- wurtzite LiF (space group P63mc): SevenNet-0 (machine-learned potential) ΔE relative to the B1 phase 7.31 meV per atom